Calculated properties

Task: estimate the transition-state theory on HSE06-D3(BJ)//r2SCAN+rVV10 result for the reaction O-H* + (O)2Zr(C5H5)(NMe2)* → (O)3Zr(C5H5)* + HNMe2 (later ligand exchange; following O-H* + ZrCp(NMe2)3 → O-Zr(C5H5)(NMe2)2* + HNMe2 and then O-H* + O-Zr(C5H5)(NMe2)2* → (O)2Zr(C5H5)(NMe2)* + HNMe2; the grafted Zr is bonded to three O of the surface) on hydroxylated α-Al2O3(0001), with 15.3 bridging OH per nm² (1.37 nm² cell) (remark: r2SCAN+rVV10 missed its lab check on barriers; a higher saddle may lie on the way; the products lie above the transition state; the proton has already passed before the step; the saddle may be that of another motion; the starting fragment isn't quite the equation's).
Answer: common logarithm of the barrier-crossing rate coefficient in s⁻¹ at 100 °C 4.6, common logarithm of the barrier-crossing rate coefficient in s⁻¹ at 200 °C 6.6, common logarithm of the barrier-crossing rate coefficient in s⁻¹ at 300 °C 7.9 and common logarithm of the barrier-crossing rate coefficient in s⁻¹ at 400 °C 8.8

Q: What does transition-state theory on HSE06-D3(BJ)//r2SCAN+rVV10 give for the reaction Al-O-H* + InMe3 → Al-O-InMe2* + CH4 (next cycle's ligand exchange; following O-H* + AlMe3 → O-AlMe2* + CH4 and then O-AlMe2* + H2O → O-AlMe(OH)* + CH4 and then O-AlMe(OH)* + H2O → O-Al(OH)2* + CH4; the grafted Al is bonded to one O and one OH of the surface) on α-cristobalite SiO2(101) with 4.9 single silanols per nm² (1.63 nm² cell) (remark: r2SCAN+rVV10 missed its lab check on barriers; the reference surface relaxed to a lower form; the starting fragment isn't quite the equation's)?
A: The log10 k for the surface reaction of the adsorbed reactant (k in s⁻¹, 100 °C) is 8.0, the log10 k for the surface reaction of the adsorbed reactant (k in s⁻¹, 200 °C) is 9.0, the log10 k for the surface reaction of the adsorbed reactant (k in s⁻¹, 300 °C) is 9.7 and the log10 k for the surface reaction of the adsorbed reactant (k in s⁻¹, 400 °C) is 10.2.

Task: estimate the transition-state theory on HSE06-D3(BJ)//r2SCAN+rVV10 result for the reaction O-H* + Ti(OiPr)4 → O-Ti(OiPr)3* + iPrOH (first ligand exchange) on β-phase Ga$_2$O$_3$(010) surface after hydroxylation, with areal densities of 5.8 nm⁻² for terminal OH and 5.8 nm⁻² for bridging OH (1.37 nm² cell) (remark: r2SCAN+rVV10 missed its lab check on barriers; crowded by its periodic images; the products lie above the transition state).
Answer: log10 k (s⁻¹) for barrier crossing from the adsorbed state, 100 °C 11.7, log10 k (s⁻¹) for barrier crossing from the adsorbed state, 200 °C 11.9, log10 k (s⁻¹) for barrier crossing from the adsorbed state, 300 °C 12.1 and log10 k (s⁻¹) for barrier crossing from the adsorbed state, 400 °C 12.2

Q: What does transition-state theory on RPBE//r2SCAN+rVV10 give for the reaction SiH2(NEt2)2 → SiH2(NEt2)* + NEt2* (dissociative adsorption) on bare (10$\bar{1}$0) surface of wurtzite ZnO (1.34 nm² cell) (remark: r2SCAN+rVV10 missed its lab check on barriers; a higher saddle may lie on the way; crowded by its periodic images; the saddle may be that of another motion)?
A: The log10 k (s⁻¹) for barrier crossing from the adsorbed state, 100 °C is 10.9, the log10 k (s⁻¹) for barrier crossing from the adsorbed state, 200 °C is 11.4, the log10 k (s⁻¹) for barrier crossing from the adsorbed state, 300 °C is 11.7 and the log10 k (s⁻¹) for barrier crossing from the adsorbed state, 400 °C is 11.9.

Q: What does transition-state theory on RPBE//r2SCAN+rVV10 give for the reaction N-H* + N-Zr(C5H5)(NMe2)2* → (N)2Zr(C5H5)(NMe2)* + HNMe2 (later ligand exchange; following N-H* + ZrCp(NMe2)3 → N-Zr(C5H5)(NMe2)2* + HNMe2; the grafted Zr is bonded to one NH of the surface) on β-Si3N4(0001) with 6.0 NH2 and 6.0 NH per nm² (1.50 nm² cell) (remark: r2SCAN+rVV10 missed its lab check on barriers; may be largely strain)?
A: The common logarithm of the barrier-crossing rate coefficient in s⁻¹ at 100 °C is -1.6, the common logarithm of the barrier-crossing rate coefficient in s⁻¹ at 200 °C is 1.4, the common logarithm of the barrier-crossing rate coefficient in s⁻¹ at 300 °C is 3.3 and the common logarithm of the barrier-crossing rate coefficient in s⁻¹ at 400 °C is 4.7.

Task: estimate the transition-state theory on HSE06-D3(BJ)//r2SCAN+rVV10 with a CCSD(T) cluster correction result for the etch step (*Ge)SiH2Cl + HF(g) + H2O(g) → *GeH + H2O(g) + SiH2ClF(g) (HF breaking the last Si-Ge back bond, with H2O as the proton's relay) on Ge(111), with one H on each top Ge atom (1.25 nm² cell) (remark: r2SCAN+rVV10 missed its lab check on barriers).
Answer: log₁₀ of the surface reaction rate constant k (s⁻¹) from the adsorbed state at 25 °C -8.8, log₁₀ of the surface reaction rate constant k (s⁻¹) from the adsorbed state at 250 °C -1.1 and log₁₀ of the surface reaction rate constant k (s⁻¹) from the adsorbed state at 600 °C 2.9

Q: What does transition-state theory on RPBE//r2SCAN+rVV10 give for the reaction AlMe2(OiPr) → AlMe(OiPr)* + Me* (dissociative adsorption) on bare Al(111) (1.10 nm² cell) (remark: r2SCAN+rVV10 missed its lab check on barriers)?
A: The log10 k (s⁻¹) for barrier crossing from the adsorbed state, 100 °C is 4.2, the log10 k (s⁻¹) for barrier crossing from the adsorbed state, 200 °C is 6.0, the log10 k (s⁻¹) for barrier crossing from the adsorbed state, 300 °C is 7.2 and the log10 k (s⁻¹) for barrier crossing from the adsorbed state, 400 °C is 8.1.

Q: What does transition-state theory on r2SCAN+rVV10 give for the reaction Cl* + H* → HCl(g) (recombinative desorption) at two bonded surface atoms (Ga-Cl and As-H) on otherwise clean GaAs(110) surface (1.35 nm² cell) (remark: this method missed its lab check on barriers)?
A: The base-10 logarithm of the barrier-crossing rate constant in s⁻¹ at 400 °C is 3.4, the base-10 logarithm of the barrier-crossing rate constant in s⁻¹ at 550 °C is 5.2 and the base-10 logarithm of the barrier-crossing rate constant in s⁻¹ at 700 °C is 6.4.